Calculated properties

Calculations on Tl-doped Si3Ge (P-4m2, 1.5×10²¹ cm⁻³, 4.17% of Si sites substituted) (ordered alloy, periodic array of neutral dopants, site beside 2 Si and 2 Ge, at the undoped r2SCAN lattice, a competing form, moved to the site beside 4 Si, site symmetry -42m) with DFT-r2SCAN (remark: not checked against measurements) yield a ΔE relative to the preferred form with site symmetry mm2 of 0.14 eV, an interatomic distance from Tl averaged over its first nearest neighbors (1NN) of 2.533 Å and a Tl displacement from the substitutional site of 0.00 Å.